With transition-state theory on rev-vdW-DF2//r2SCAN+rVV10, we obtain for the reaction O-H* + Ir(acac)3 → O-Ir(acac)2* + Hacac (Ir(acac)3 = tris(acetylacetonato)iridium) at a full inhibitor layer of (dimethylamino)trimethylsilane (bound by SiMe3(NMe2) + H* → SiC3H9* + C2H7N; 0.7 per nm²) on methylated amorphous SiO2 (a model of SiOCH), with 2.8 Si-CH3 and 1.4 OH per nm² (1.45 nm² cell, gas at 10 Pa) (remark: not checked against measurements; crowded by its periodic images; one patch of a glass that a learned potential made; the slab may have a lower form; with estimated vibrations) a Arrhenius activation energy of the reaction from the adsorbed state (250 °C) of 2.51 eV, a log10 of the rate constant of the reaction from the adsorbed state in s⁻¹ (250 °C) of -13.7 and a log10 of the forward rate per site in s⁻¹, ignoring the reverse reaction (250 °C) of -21.1.